r2SCAN + T-matrix and Boltzmann transport run on β-silicon carbide, ruthenium substitutional on carbon, neutral, defect concentration 1 × 10²⁰ cm⁻³ (remark: this method missed its lab check) finished: mean phonon-defect scattering rate from the mass change alone (2 THz) = 0.82 ns⁻¹, mean phonon-defect scattering rate from the mass change alone (3 THz) = 6.2 ns⁻¹, mean phonon-defect scattering rate from the mass change alone (4 THz) = 39 ns⁻¹, mean phonon-defect scattering rate from the mass change alone (6 THz) = 360 ns⁻¹, mean phonon-defect scattering rate from the mass change alone (8 THz) = 92 ns⁻¹, mean phonon-defect scattering rate from the mass change alone (12 THz) = 70 ns⁻¹
LAK on r2SCAN geometries run on amorphous indium-zinc oxide (1:1 In:Zn), In atom (bonded to 5 O; 3.89 Å from the defect) at an O vacancy holding one H (charge +1; as H on metal; the missing O was bonded to 1 In and 3 Zn; nearest metals Zn at 1.9 Å, Zn at 2.0 Å, Zn at 2.2 Å, In at 2.4 Å and Zn at 3.0 Å) (remark: such values missed their lab check, which had only other elements; a learned potential made the glass) finished: quadrupole coupling C_Q of ¹¹⁵In = 164 MHz
PBEsol on HSE06 geometries run on alpha-alumina (space group R3̄c), magnesium substitutional on aluminum, charge +1, spin 1, about C1 symmetry, nucleus: O with 4 Al at 1.87 to 2.02 Å, 2.48 Å from the atom with the most spin finished: isotropic ¹⁷O hyperfine coupling a = -5.33 MHz, axial ¹⁷O hyperfine coupling b (A∥ = a + 2b) = -13.0 MHz, quadrupole coupling eQVzz/h of ¹⁷O = -1.20 MHz, net spin on the atom (in its Voronoi cell) = 0.163 electrons
r2SCAN ΔSCF on r2SCAN+rVV10 geometries run on bare Si(100) p(2×2) surface with tilted dimers, surface Si atom (bonded to 3 Si, and to Ta of the adsorbate; 0.3 Å below the adsorbate-free surface's top heavy atom) beside reacted TaCl5 (split into Cl4Ta (on Si) and Cl (on Si)), θ = 0.85 nm⁻² (remark: its lab check passed, but had no case like this; other products may be lower) finished: core-level Si 2p3/2 binding energy (from the vacuum level of the adsorbate-free surface, calibrated to one measured line) = 104.38 eV, core-level Si 2p3/2 binding-energy shift (relative to the substrate's own line) = 0.13 eV, initial-state part of the Si 2p3/2 shift (relative to the substrate's own line) = 0.18 eV, final-state (screening) part of the Si 2p3/2 shift (relative to the substrate's own line) = -0.05 eV
r2SCAN+rVV10 run on ZrO₂, polar orthorhombic phase (Pca21), σij = 0 for all components finished: mean static permittivity (at fixed strain) = 25.0, static permittivity along the long axis a (at fixed strain) = 21.4, static permittivity along b (at fixed strain) = 26.9, static permittivity along the polar axis c (at fixed strain) = 26.7
B2GP-PLYP-D3(BJ)//ωB97X-D3(BJ) run on gas-phase ion-pair process e⁻ + Al(O₂CH)₃ → Al(O₂CH)₂⁺ + O₂CH⁻ + e⁻ (remark: not checked against measurements) finished: thermochemical threshold energy at 0 K = 8.58 eV
r2SCAN meta-GGA run on V_O filled by two H in amorphous In-Ga-Zn-O, In:Ga:Zn = 1:1:2, mean of the values at the individual sites (remark: a learned potential made the glass; not checked against measurements) finished: reaction energy per H of filling the vacancy from H2 gas (negative if favourable) (charge 0 when empty and 0 when filled, Fermi level at the conduction band minimum) = 0.13 eV, reaction energy per H of filling the vacancy from H2 gas (negative if favourable) (charge +2 when empty and 0 when filled, Fermi level at the conduction band minimum) = 0.07 eV
r2SCAN meta-GGA run on amorphous InGaZnO4 of low density (5.24 g/cm³), O atom (bonded to 3 In and 1 Zn; to 2 In and 2 Zn without the defect; 2.54 Å from the defect) at an O vacancy holding one H (charge -1; as H on metal; the missing O was bonded to 2 In and 1 Zn; nearest metals In at 1.6 Å, In at 1.8 Å, Zn at 2.2 Å, Zn at 2.6 Å and In at 3.4 Å) (remark: such values missed their lab check; a learned potential made the glass; metals trap two of the electrons, and in HSE06 such forms are almost never as stable as charge +1) finished: quadrupole coupling C_Q of ¹⁷O = 1.87 MHz, field-gradient asymmetry η = 0.58
ωB97M-V//ωB97X-D3(BJ) run on gaseous TaH2Cl⁺, cation of: chlorodihydridotantalum finished: ground-state spin multiplicity = 2
ωB97M-V//ωB97X-D3(BJ) run on gaseous WO2(NEtMe), name: (ethylmethylamido)dioxotungsten (remark: not checked against measurements) finished: adiabatic ionization energy (the cation is rearranged) = 8.11 eV
HSE06 (partly with r2SCAN force constants) + T-matrix and Boltzmann transport run on zinc-blende GeSi (space group F-43m), Pb on Ge's site, ordered model, neutral (remark: the same calculation in r2SCAN missed its lab check; the real, disordered material conducts heat much less well) finished: lattice thermal conductivity at 300 K (1e17 defects/cm³) = 131 W/(m K), lattice thermal conductivity at 300 K (1e18 defects/cm³) = 119 W/(m K), lattice thermal conductivity at 300 K (1e19 defects/cm³) = 88.7 W/(m K), lattice thermal conductivity at 300 K (1e20 defects/cm³) = 44.3 W/(m K), lattice thermal conductivity at 300 K (1e21 defects/cm³) = 15.3 W/(m K)
ωB97M-V//ωB97X-D3(BJ) run on the gas-phase dissociative electron attachment e⁻ + Nb(NtBu)(NEt2)3 → Nb(NtBu)(NEt2)2⁻ + NEt2 (remark: not checked against measurements) finished: thermochemical threshold energy at 0 K = 3.07 eV
LAK ΔSCF on r2SCAN geometries run on amorphous In-Ga-Zn oxide (In:Ga:Zn = 4:2:3), In atom (with a share of the trapped electrons; neighbours O at 2.08, 2.19, 2.20 and 2.34 Å; nearest metal In at 2.81 Å; 2.25 Å from the defect) at an O vacancy (charge 0; the missing O was bonded to 4 In; nearest metals In at 2.2 Å, In at 2.2 Å, In at 2.4 Å, In at 2.4 Å and In at 3.1 Å) (remark: not checked against measurements; a learned potential made the glass) finished: core-level In 3d binding-energy shift (relative to its element's mean in the defect-free film) = 0.06 eV
PBEsol ΔSCF on r2SCAN+rVV10 geometries run on hydroxylated monoclinic HfO2(-111), with 2.3 terminal OH and 2.3 bridging OH per nm², O atom (bonded to C and Si) of intact adsorbed (3-aminopropyl)triethoxysilane, coverage 0.76 per nm² (remark: not checked against measurements; partly dissociated, with a bond stretched by over 18%; a bond of the surface opens) finished: core-level O 1s binding-energy shift (relative to O bonded to C and Si in gaseous APTES) = -0.86 eV
r2SCAN-D4//ωB97X-D3(BJ) run on gas-phase dissociative electron attachment e⁻ + ZnEt(iBu) → Zn(iBu) + C2H5⁻ (remark: not checked against measurements) finished: thermochemical threshold energy at 0 K = 3.03 eV
r2SCAN with semicore states run on amorphous indium gallium zinc oxide with an atomic ratio of In:Ga:Zn = 2:3:1, O atom (bonded to 1 In and 2 Ga at 1.81 to 2.12 Å), pristine structure from quench run 1 (remark: such values missed their lab check; a learned potential made the glass) finished: quadrupole coupling C_Q of ¹⁷O = 5.02 MHz
r2SCAN + Boltzmann transport with a constant relaxation time run on LiSrGe₂ (space group Pnma), r2SCAN-optimized geometry with lattice parameters b < a < c (remark: this method missed its lab check on Hall coefficients for a constant mean free path; a component's sign depends on the scattering that is assumed; so anisotropic that a polycrystal's value can lie far from the mean) finished: ordinary weak-field Hall coefficient at 295 K (negative if electron-like) (field along a) = -1.26 ×10⁻¹⁰ m³/C, ordinary weak-field Hall coefficient at 295 K (negative if electron-like) (field along b) = -6.02 ×10⁻¹⁰ m³/C, ordinary weak-field Hall coefficient at 295 K (negative if electron-like) (field along c) = 2.27 ×10⁻¹⁰ m³/C, ordinary weak-field Hall coefficient at 295 K (negative if electron-like) (averaged over directions) = -1.67 ×10⁻¹⁰ m³/C
PBE0-D3(BJ) run on gaseous Hf(MeCp)(NEtMe)3 finished: dipole moment = 0.43 D, HOMO energy = -5.56 eV, calculated HOMO-LUMO gap = 5.32 eV, zero-point energy = 1159.8 kJ/mol, standard entropy at 298 K = 712 J/(mol K), harmonic wavenumber of the strongest infrared band = 2966 cm-1
ωB97M-V//ωB97X-D3(BJ) run on gas-phase DI channel e⁻ + GeH₂I → 2e⁻ + GeHI⁺ + H (remark: not checked against measurements) finished: thermochemical threshold energy at 0 K = 10.83 eV
HSE06 hybrid DFT run on zincite (zinc oxide), pair made of a lithium substitutional on zinc and the zinc vacancy, charge -2, spin 1/2, about C1 symmetry, nucleus: O with 2 Zn at 1.97 Å and 1 Li at 1.98 Å, with the most spin finished: isotropic ¹⁷O hyperfine coupling a = -52.5 MHz, axial ¹⁷O hyperfine coupling b (A∥ = a + 2b) = -133 MHz, quadrupole coupling eQVzz/h of ¹⁷O = -14.6 MHz, field-gradient asymmetry η = 0.25, net spin on the atom (in its Voronoi cell) = 0.914 electrons, net s spin on the atom (in its PAW sphere) = 0.013 electrons
DD-RSH-CAM run on wurtzite beryllium oxide, molybdenum substitutional on beryllium (remark: less sure for a partly filled d or f shell; the carriers may be the host's own; a charge may not be stable; the host's gap may be too wide) finished: transition level above valence band (+4/+3) = 1.32 eV, transition level below conduction band (+4/+3) = 10.35 eV
r2SCAN + a wind-force scattering model run on PtSi (space group Pnma), jump of one host Si atom into a neighboring Si vacancy, 2.86 Å jump with fractional vector -0.36, -0.5, -0.17 (remark: this method missed its lab check; the crystal distorts easily, so it may depend on the cell; its sign is often wrong in transition metals) finished: electron-wind coefficient K, the wind's effective charge times the resistivity (negative if pushed along the electron flow) (current along the jump) = -71 μΩ cm
DFT (PBEsol) run on hcp Ru(0001) / Sc-terminated CrB-type ScSi(010) junction, bottom → top, 9:4 surface cells, ε_max = 2.1%, close-packed rows ∥ (remark: the same calculation in r2SCAN missed its lab check; an idealized interface; a lower structure may exist) finished: work of adhesion (between the lower Ru and the upper ScSi) = 3.31 J/m²
r2SCAN + Landauer transport run on the (33-61)[1-100] symmetric tilt grain boundary in hcp Ru (remark: this method missed its lab check) finished: specific resistance = 0.338 fΩ m², mean electron reflection probability = 33.6 %, Landauer conductance per area = 0.9920 ×10¹⁵ S/m²